Calculated properties

Compound & System & Method & Remark & Zero-point correction to the energy of the molecule beside the bond before it reacts (relative to the free gas and the empty glass) [eV] & Zero-point correction to the transition-state energy (relative to the free gas and the empty glass) [eV] & Zero-point correction to the reaction energy (from the free gas and the empty glass, with the by-product removed to the gas) [eV] \\
\hline
hydrogenated amorphous silicon carbonitride (a-SiCN:H, 39 at.% H, Si$_{36}$N$_{22}$C$_{28}$H$_{54}$ cell) & reaction Si-CH3 + H2O → Si-OH + CH4 of one molecule with one Si-CH3 bond, one site picked for a low-lying TS, d(Si–C) = 1.87 Å, attacked Si bound to 2 N + 2 C, leaving C to 3 H + 1 Si, ∠Si–C–X = 109°, 110°, 114° & r2SCAN+rVV10 & the glass is a bond-switching model & 0.08 & -0.02 & 0.02 \\
organosilica glass (SiCOH) with Si:CH3 = 3:2 (model composition Si$_{27}$C$_{18}$O$_{45}$H$_{54}$) & reaction Si-CH3 + HCl → Si-Cl + CH4 of one molecule with one Si-CH3 bond, one site picked for a low-lying TS, d(Si–C) = 1.84 Å, attacked Si bound to 3 O + 1 C, leaving C to 3 H + 1 Si, ∠Si–C–X = 109°, 112°, 112° & r2SCAN+rVV10 & the glass is a bond-switching model & 0.06 & 0.07 & 0.08 \\